Rb3NaFe2Cl8 (C2/m) by r2SCAN+U+rVV10 shifted to the HSE06 gap => refractive index n (λ → ∞) 1.63, high-frequency dielectric constant ε∞ 2.66, 589 nm refractive index 1.65, static electronic birefringence 0.034, birefringence at a wavelength of 589 nm 0.038, reciprocal dispersive power 40
Cu₂CdI₄ (copper cadmium iodide) (#111) by r2SCAN+rVV10 => closest Cu–I contact distance 2.61 Å, closest Cd–I contact distance 2.80 Å